| Formula | Space group | Case | Theory | Remark | Result |
|---|---|---|---|---|---|
| Al2GaN3(1 0 0) surface | I-4m2, No. 119 | 4.7 Å thick | SevenNet-l3i5 (machine-learned potential) | - | surface formation energy 2.10 J/m² |
| Co2CdF6(10-10) surface | P-31m, No. 162 | 17.9 Å thick | HSEsol | doubtful: the cells may be in different spin or electronic states, so their differences needn't come from the stated change | calculated bandgap 3.60 eV |
| HBiSe2O6 | Cmc2_1, No. 36 | Mg_Bi center, sublattice concentration 1/4 | HSE06+D3(BJ) | - | calculated largest eigenvalue gap in the neighborhood of the Fermi level 3.635 eV; calculated energy gap between occupied and unoccupied states 1.170 eV; total spin moment ms of the cell 1 Bohr magnetons; maximum local spin moment 0.203 Bohr magnetons |
| Ni2K3F7 | I4/mmm, No. 139 | Cs_K center (9-fold site), sublattice concentration 1/6 | PBEsol | not the ground state | total spin moment ms of the cell 8 Bohr magnetons; maximum local spin moment 1.701 Bohr magnetons |
| InAl2BP4 | Pm | neutral Al vacancy (site 1 of 2), 32-atom cell, from the pure elements | PBEsol | - | E_f 3.06 eV |
| ZnIr3Sc2 | P-3m1, No. 164 | - | PET-OMat-S (machine-learned potential) | - | mean atomic volume 15.9 Å^3/atom |
| V3NbO8 | C2/m, No. 12 | - | SevenNet-0 (machine-learned potential) | - | maximum phonon frequency at Γ (simulation cell) 803.3 cm-1 |
| BaLa2FeS5 | I4/mcm | Al substituting for Fe, 1 in 4 | r2SCAN | - | unit cell dimension a 7.999 Å; lattice parameter c 13.59 Å; average distance from the dopant site to its 4 nearest neighbors 2.216 Å; relative change in volume per atom 0.248 % |
| In3Sc2Y3N8 | Cm, No. 8 | Mg_Sc center (site 2 of 2), sublattice concentration 1/4 | LDA | doubtful: it includes the strain energy of another functional's geometry | energy of substitution 3.97 eV |
| SnPd2 | Pnma, No. 62 | Ga_Sn center, sublattice concentration 1/8 | PBEsol | - | energy of substitution -0.25 eV |
| KPF6 | R-3, No. 148 | O_F center, 16.7% O doping | TASK | - | total spin moment ms of the cell 1 Bohr magnetons; maximum local spin moment 0.778 Bohr magnetons |
| Ag9BS6 | P1 | neutral Ag vacancy (site 9 of 9), 32-atom cell, from the pure elements | MS0 | doubtful: it includes the strain energy of another functional's geometry | E_f 0.27 eV |